Computed values

We ran r2SCAN on intermetallic Pa₃Ir (I-42m) and found that its heat of formation is -0.5 eV atom⁻¹.